With LDA, we obtain for orthorhombic ordered Ta₁.₅Nb₀.₅WCo in Pmm2, No. 25 (remark: doubtful: it includes the strain energy of another functional's geometry) a formation energy of -0.08 eV/atom.
Calculations on orthorhombic NbAg₂ in Immm, No. 71 with HSE06 yield a formation energy of 0.35 eV/atom.
With r2SCAN, we obtain for rhombohedral ordered LaAl₀.₅Ga₀.₅O₃ in R3̄, No. 148 a formation energy of -3.35 eV/atom.
With PBEsol, we obtain for tetragonal Sc₂Pd₉Ga in P4/mmm, No. 123 a formation energy of -0.74 eV/atom.
Calculations on orthorhombic TaV₂Ni₆Cd₃ in Cmmm, No. 65 with PET-OMat-S (machine-learned potential) yield a formation energy of -0.06 eV/atom.
Calculations on CaYCu2Sn2 in P-3m1 with HSE06 yield a formation energy of -0.59 eV/atom.
With PET-OMat-S (machine-learned potential), we obtain for orthorhombic PbZn₃SeTe₃ in Amm2, No. 38 a formation energy of -0.36 eV/atom.
Calculations on tetragonal W₄MoGe₃ in I4/mcm, No. 140 with LDA (remark: doubtful: it includes the strain energy of another functional's geometry) yield a formation energy of 0.07 eV/atom.